Simulation summary

1. alpha-quartz germanium(IV) oxide in P3_121, O-site F neighboring O-site F, charge +1, spin 1/2, about C1 symmetry, nucleus: Ge with 3 O at 1.73 to 2.08 Å, part of the defect and with the most spin: HSE06 (remark: this charge is never the stable one) ⁷³Ge quadrupolar coupling constant -85.9 MHz, asymmetry of the EFG tensor 0.10, Voronoi spin population of the atom 0.520 electrons, net s-electron spin within the atom's projector augmented-wave sphere 0.276 electrons, PAW-sphere p spin population of the atom 0.151 electrons, integrated d spin density inside the atomic PAW sphere 0.003 electrons